Computed values

the interface between Fe(110) and YAlO3(010) was studied in r2SCAN+rVV10, where its interfacial separation equals 1.68 Å.
Within r2SCAN+rVV10, the interface between Al(111) and rock salt-type TaN(001) is found to have an interfacial separation of 2.10 Å.
the interface between Ru(0001) and Sc2Si2O7(111) was studied in r2SCAN+rVV10, where its interfacial separation equals 2.05 Å.
Within r2SCAN+rVV10, the interface between Au(001) and Si-terminated La2SiO5(010) is found to have an interfacial separation of 2.05 Å.
the interface between Ni(001) and WO3(010) was studied in r2SCAN+rVV10, where its interfacial separation equals 1.40 Å.
the interface between TiN(001) and polar orthorhombic hafnia-type HfO2(100) was studied in r2SCAN+rVV10, where its interfacial separation equals 1.84 Å.
Within r2SCAN+rVV10, Ti(0001) on CdF2(110) (fluorite structure) is found to have an interfacial separation of 1.15 Å.
the interface between Pb(001) and AlF3(01−12) was studied in r2SCAN+rVV10, where its interfacial separation equals 2.05 Å.
Within r2SCAN+rVV10, the interface between Ta(110) and Al-terminated AlB2(0001) is found to have an interfacial separation of 2.12 Å.
Sr(111) on OsO2(110) (rutile structure) was studied in r2SCAN+rVV10, where its interfacial separation equals 1.20 Å.
the interface between Cu(111) and tetragonal zirconia-type ZrO2(001) was studied in r2SCAN+rVV10, where its interfacial separation equals 1.94 Å.
the interface between Cu3Au(111) and rutile-type TiO2(100) was studied in r2SCAN+rVV10, where its interfacial separation equals 1.99 Å.
the interface between Al(111) and Pb-terminated PbTiO3(100) was studied in r2SCAN+rVV10, where its interfacial separation equals 2.72 Å.
Within r2SCAN+rVV10, the interface between Sn(100) and SnO2(110) is found to have an interfacial separation of 2.03 Å.
the interface between In(101) and Si2N2O(110) was studied in r2SCAN+rVV10, where its interfacial separation equals 2.30 Å.
Within r2SCAN+rVV10, Tl(0001) on Cu2O(111) (cuprite structure) is found to have an interfacial separation of 1.95 Å.
Within r2SCAN+rVV10, the interface between Fe(110) and LaAlO3(11−20) is found to have an interfacial separation of 1.50 Å.
Within r2SCAN+rVV10, the interface between Re(0001) and GaPO4(01−12) is found to have an interfacial separation of 1.78 Å.
Within r2SCAN+rVV10, the interface between Ag(111) and LiTaO3(11−20) is found to have an interfacial separation of 2.15 Å.
Within r2SCAN+rVV10, the interface between Cu(111) and YAlO3(100) is found to have an interfacial separation of 2.03 Å.
the interface between Cr(110) and Ta2O5(111) was studied in r2SCAN+rVV10, where its interfacial separation equals 1.43 Å.
Within r2SCAN+rVV10, the interface between NiAl(110) and CaO(001) is found to have an interfacial separation of 2.48 Å.
Within r2SCAN+rVV10, the interface between Au(001) and polar orthorhombic hafnia-type HfO2(100) is found to have an interfacial separation of 2.12 Å.
the interface between Ta(110) and PbF2(111) was studied in r2SCAN+rVV10 (remark: the interface didn't stay intact), where its interfacial separation equals 1.31 Å.